Calculated properties

CNH2 on Al-terminated θ-CuAl2(001) / optB88-vdW//rev-vdW-DF2 (remark: the same calculation in rev-vdW-DF2 missed its lab check) / formation energy (against CH4(g), NH3(g) and H2(g)) 1.62 eV
F_O in a-InGaZnO4 (cooling rate 270 K/ps), original O coordination: 2 Ga at 1.88 and 2.22 Å, 2 In at 2.18 and 2.30 Å, electron chemical potential at the CBM, referred to half a molecule each of F2 and O2 / HSE06 hybrid DFT (remark: a learned potential made the glass; not checked against measurements; one site in one model; may include the glass's own relaxation) / formation energy (charge +1) -0.49 eV
CH3C(CH)OH adsorbed on Ni(111) / rev-vdW-DF2 (remark: this method missed its lab check) / formation energy (against CH4(g), H2O(g) and H2(g)) 2.60 eV
substitutional fluorine impurity (F_O) in amorphous In-Ga-Zn-O of composition In:Ga:Zn = 2:2:1, mean over sites, EF = Ec, versus ½F2 and ½O2 / DD-PBE0 (remark: a learned potential made the glass; not checked against measurements; some sites trap no further electrons; some of its traps are shallow in r2SCAN, and may ionise in a larger cell) / formation energy (charge -1) 0.05 eV
CH3C(CH2)CH2 adsorbed on the Mo/N-terminated (001) surface of β-Mo2N / RPBE//rev-vdW-DF2 (remark: the same calculation in rev-vdW-DF2 missed its lab check) / formation energy (against CH4(g) and H2(g)) 3.58 eV
N2 molecule at an interstitial site in amorphous InGaZnO with an In:Ga:Zn ratio of 1:3:2, cavity-adjacent position occupied in the 0 charge state by molecular N2, both N atoms uncoordinated by metal, εF at the CBM, chemical potential taken from N2 gas / DD-PBE0 (remark: a learned potential made the glass; not checked against measurements; without dispersion; one site in one model) / formation energy (charge 0) 1.22 eV
MoO2(CH3)F on the (110) surface of molybdenum / r²SCAN+rVV10//rev-vdW-DF2 (remark: the same calculation in rev-vdW-DF2 missed its lab check) / formation energy (against Mo(s), CH4(g), HF(g), H2O(g) and H2(g)) -3.38 eV
CCCC on the Si-terminated PtSi(011) surface (axes b < a < c) / optB88-vdW//rev-vdW-DF2 (remark: the same calculation in rev-vdW-DF2 missed its lab check) / formation energy (against CH4(g) and H2(g)) 7.66 eV
Ti(cyclo[CCHCHCHCHCH])(C6H6) adsorbed on Al-terminated γ-TiAl(110) / rev-vdW-DF2 (remark: this method missed its lab check) / formation energy (against Ti(s), CH4(g) and H2(g)) 11.33 eV
surface-bound Al(N(CH3)3) on NiAl (110), Al/Ni-terminated / optB88-vdW//rev-vdW-DF2 (remark: the same calculation in rev-vdW-DF2 missed its lab check) / formation energy (against Al(s), CH4(g), NH3(g) and H2(g)) 1.33 eV
atomic O on O-precovered Ru(0001) (9.8 O/nm²), periodic surface cell of 1.02 square nanometres / RPBE//rev-vdW-DF2 (remark: the same calculation in rev-vdW-DF2 missed its lab check on clean surfaces) / formation energy (against H2O(g) and H2(g)) 0.73 eV / change in adsorption energy from the clean surface (positive if weaker) 0.91 eV
substitutional hydrogen on an oxygen site, H_O, in amorphous indium gallium zinc oxide (In:Ga:Zn = 10:1:1), mean over sites, EF = Ec, versus ½O2 and ½H2 / HSE06 (relaxed in HSE06) (remark: a learned potential made the glass; not checked against measurements; some of its traps are shallow in r2SCAN, and may ionise in a larger cell) / formation energy (charge -1) 4.81 eV